1. AlMnPb [I4mm, #107]: BEEF-vdW (remark: doubtful: it relaxed to a cell whose proportions differ from the given one's by over 8%) density of states within about 0.2 eV of the Fermi level 0.560 states/eV per atom, mean Fermi velocity 5.646 10⁵ m/s, spin polarisation near the Fermi level -28.31 %, largest spin moment on one atom 3.490 μB
2. PtRb2 [Fm-3m, #225], on the lattice of Cs2Pt: HSE06 computed smallest direct gap 2.181 eV
3. Ag3Pt2Sr [P6/mmm, #191]: BEEF-vdW formation energy -0.31 eV per atom
4. HNSr [Cmcm, #63]: CAM-B3LYP computed band gap 5.40 eV